We ran HISS on a near-interface arsenic vacancy at the Al<sub>2</sub>O<sub>3</sub>/In<sub>0.5</sub>Ga<sub>0.5</sub>As(001) interface with cation termination (4.9 Å into the In<sub>0.5</sub>Ga<sub>0.5</sub>As from interface 1, the upper cation-terminated (001) face of In<sub>0.5</sub>Ga<sub>0.5</sub>As against Al<sub>2</sub>O<sub>3</sub>, site bonded to 2 Ga + 2 In) (remark: one site in one model; one charge is only metastable; includes a wider rearrangement of the stack; the same calculation in HSE06 missed its lab check) and found that its E(+1/-1) − E<sub>V</sub>, with E<sub>V</sub> of In<sub>0.5</sub>Ga<sub>0.5</sub>As is 1.04 eV and its E(-1/-2) − E<sub>V</sub>, with E<sub>V</sub> of In<sub>0.5</sub>Ga<sub>0.5</sub>As is 1.40 eV.